Calculated properties

[RhCl(PF3)2]2 + Si2H6 thermal ALD of Rh on an Rh(111) substrate, doses: 10 Pa for 2 s then 100 Pa for 10 s, with 5 s purges by a mean-field microkinetic model on RPBE//rev-vdW-DF2 (worse than guessing on published processes) (remark: this model missed its lab check; some by-products' volatility is assumed; self-limited growth, with solid Rh2Si favoured) -> net Rh growth per cycle (100 °C) 28 atoms/nm²